Formula, Symmetry, Case, Functional, Remark, Work function [eV]
tetragonal TaRh8(110) surface, I4/mmm, 11.4 Å film, N12, -, 4.52
orthorhombic Au2In2Bi(100) surface, Cmc2_1, 6.4 Å film, r2SCAN+SOC, -, 4.21
monoclinic V7W2Mo2(001) surface, C2/m, 5.7 Å film, r2SCAN, -, 3.89
LaZrPd2Sb2, -, "(11-20) film, about 9 Å thick (on the ordered crystal's own axes), with Gd for the outermost La", HSE06, "doubtful: the cells may be in different spin or electronic states, so their differences needn't come from the stated change", 4.00
cubic CrFeSi(110) surface, F-43m, 16.8 Å film, r2SCAN, -, 4.67
rhombohedral TiNb3CN3(11-20) surface, R3m, 7.7 Å film, HSE03, -, 3.49
tetragonal SrAuP(100) surface, I-4m2, 4.3 Å film, r2SCAN, -, 2.67
orthorhombic CaSn4Se6(010) surface, Cmm2, 8.8 Å film, PBEsol+D3, -, 5.04
tetragonal Rh4Zn3Sb(100) surface, I4/mmm, 8.6 Å film, r2SCAN+D3(BJ), -, 4.67
tetragonal Ti3Ru2Cu(101) surface, P4/mmm, 8.7 Å film, HSEsol, -, 3.59
monoclinic Nb2NiGe2(100) surface, C2/m, 17.1 Å film, HSE06, -, 4.26
hexagonal Ca2RhZn3(10-10) surface, P6_3/mmc, 9.2 Å film, LDA, -, 1.76